Simulation summary

compound & symmetry & system & functional & electron effective mass [mₑ] \\
\hline
B4N3P & Cm & +1.5% biaxial strain in the (001) plane & optB88-vdW & 0.45 \\